{"formula": "gas-phase reaction SiH(CH3)2(OCH3) + CH3OH → SiH(CH3)(OCH3)2 + CH4", "xc": "PW6B95-D3(BJ)//ωB97X-D3(BJ)", "remark": "the same calculation in ωB97M-V missed its lab check on activation energies", "activation enthalpy at 298 K (from separated reactants, singlet path) [kJ/mol]": 151.9}